Calculated properties

formula & case & method & remark & result \\
\hline
bare CoSi2(111), ending in a Si-Co-Si trilayer & surface Co atom (bonded to 7 Si, and to Si of the adsorbate; 0.5 Å below the adsorbate-free surface's top heavy atom) beside reacted SiH3(NEt2) (split into C4H12NSi (on Co and Si) and H (on Co and Si)), coverage 0.91 per nm² & PBEsol ΔSCF on r2SCAN+rVV10 geometries & its lab check passed, but had no case like this; other products may be lower & Co 2p3/2 core-level shift with respect to the substrate line 0.19 eV \\
bare Co(0001) & Co atom (in C10H8Co; bonded to 10 C, and to Co of the surface) of reacted CoCp2 (split into C10H8Co (on Co) and 2 × H (on Co)), coverage 1.19 per nm² & RPBE ΔSCF on r2SCAN+rVV10 geometries & not checked against measurements; other products may be lower; less sure for a transition metal in a compound & core-level Co 2p3/2 binding-energy shift (relative to Co bonded to 7 C in gaseous CoCp(CO)2, after adding the adsorbate-free surface's work function) -2.07 eV \\